DFT results

With transition-state theory on rev-vdW-DF2//r2SCAN+rVV10 (no better than guessing on published processes), we obtain for the initial uptake of bis(ethylbenzene)molybdenum after the inhibitor pyridine (100 Pa; a full layer wherever it stays) on TiN(100) (bare) versus OH-terminated a-Al2O3 at 7.2 per nm² (precursor partial pressure 10 Pa) (remark: this method missed its lab check on sticking probabilities; first steps on ideal surfaces, not a film's selectivity; one patch of a glass that a learned potential made; the limits are for a further step that takes 1 s or no time; the slab has a lower form; this approach missed its lab check on selectivity; uptake on Al2O3 may be too low; uptake on TiN(100) is rough) a lower limit of log10 of the uptake rate on TiN(100) over that on Al2O3 (250 °C) of -14.3, a lower limit of log10 of the uptake rate on TiN(100) over that on Al2O3 (350 °C) of -11.9, a upper limit of log10 of the uptake rate on TiN(100) over that on Al2O3 (250 °C) of -10.9 and a upper limit of log10 of the uptake rate on TiN(100) over that on Al2O3 (350 °C) of -6.8.